First-principles data

When cubic Cu₆GaO₈ [Fm3̄m] is calculated with r2SCAN meta-GGA, the B0 is 156 GPa.
We ran r2SCAN meta-GGA on Pd4AgBi [C2/m] and found that its B0 is 140 GPa.